{"compound": "amorphous Si3N4 with 4.3 NH2 and 4.3 NH per nm²", "system": "tricarbonyl(trimethylenemethane)ruthenium adsorbed on a full inhibitor layer of butylamine (bound by BuNH2 → C4H11N*; 1.7 per nm²), 1.16 nm² cell, gas at 10 Pa", "method": "transition-state theory on ωB97M-V//r²SCAN+rVV10", "remark": "not checked against measurements; one patch of a glass that a learned potential made; the reference layer relaxed to a lower form; the slab has a lower form; with estimated vibrations", "base-10 logarithm of the equilibrium fractional coverage of the intact adsorbate at 250 °C, without reactions": -6.1}
{"compound": "non-crystalline SiO2 with 4.1 surface OH groups per square nanometer", "system": "H2O adsorbed on a full inhibitor layer of 1,2,4-triazole (bound by triazole + OH* → C2H2N3* + H2O; 3.4 per nm²), cell footprint 1.45 nm², gas pressure set to 10 Pa", "method": "transition-state theory on optB88-vdW//r²SCAN+rVV10", "remark": "r2SCAN+rVV10 missed its lab check on layers' densities and losses; one patch of a glass that a learned potential made; the slab has a lower form", "base-10 logarithm of the equilibrium fractional coverage of the intact adsorbate at 250 °C, without reactions": -7.4}
{"compound": "bare Ru(0001)", "system": "trimethylaluminium adsorbed on a full inhibitor layer of butanethiol (bound by BuSH → C4H9S* + ½ H2; 5.7 per nm²), less one molecule per cell,, 1.57 nm² cell, gas at 10 Pa", "method": "transition-state theory on optB88-vdW//r²SCAN+rVV10", "remark": "not checked against measurements; with estimated vibrations", "base-10 logarithm of the equilibrium fractional coverage of the intact adsorbate at 250 °C, without reactions": -7.2}
{"compound": "clean (110) facet of Mo", "system": "MoCl5 adsorbed on a full inhibitor layer of methanethiol (bound by MeSH → CH3S* + ½ H2; 7.8 per nm²), less one molecule per cell,, cell footprint 1.54 nm², gas pressure set to 10 Pa", "method": "transition-state theory on optB88-vdW//r²SCAN+rVV10", "remark": "not checked against measurements; each molecule is taken to wait as the bound ion; the adsorbed precursor is ionized, so this holds only at about one per cell; with estimated vibrations", "base-10 logarithm of the equilibrium fractional coverage of the intact adsorbate at 400 °C, without reactions": 0.0}
{"compound": "non-crystalline Al2O3 with 7.2 surface OH groups per square nanometer", "system": "MoOCl4 adsorbed on a full inhibitor layer of (dimethylamino)trimethylsilane (bound by SiMe3(NMe2) + H* → SiC3H9* + C2H7N; 2.7 per nm²), cell footprint 1.11 nm², gas pressure set to 10 Pa", "method": "transition-state theory on optB88-vdW//r²SCAN+rVV10", "remark": "not checked against measurements; one patch of a glass that a learned potential made; the slab has a lower form; with estimated vibrations", "base-10 logarithm of the equilibrium fractional coverage of the intact adsorbate at 400 °C, without reactions": -6.7}
{"compound": "non-crystalline HfO2 with 6.7 surface OH groups per square nanometer", "system": "HfCl4 adsorbed on a full inhibitor layer of 3-hexyne (bound by hexyne + H* → C6H11*; 2.5 per nm²), cell footprint 1.19 nm², gas pressure set to 10 Pa", "method": "transition-state theory on HSE06-D3(BJ)//r²SCAN+rVV10", "remark": "not checked against measurements; one patch of a glass that a learned potential made; with estimated vibrations", "base-10 logarithm of the equilibrium fractional coverage of the intact adsorbate at 250 °C, without reactions": 0.0}
{"compound": "clean (110) facet of W", "system": "MoCl5 adsorbed on a full inhibitor layer of acetylacetone (enol) (bound by Hacac → C5H7O2* + ½ H2; 2.7 per nm²), cell footprint 1.48 nm², gas pressure set to 10 Pa", "method": "transition-state theory on rev-vdW-DF2//r²SCAN+rVV10", "remark": "not checked against measurements; the inhibitors move aside, over an unknown barrier; with estimated vibrations", "base-10 logarithm of the equilibrium fractional coverage of the intact adsorbate at 400 °C, without reactions": -6.3}
{"compound": "bare TiN(100) surface", "system": "tetrakis(ethylmethylamido)hafnium adsorbed, cell footprint 1.16 nm², gas pressure set to 10 Pa", "method": "transition-state theory on rev-vdW-DF2//r²SCAN+rVV10", "remark": "not checked against measurements; crowded by its periodic images", "base-10 logarithm of the equilibrium fractional coverage of the intact adsorbate at 250 °C, without reactions": -0.1}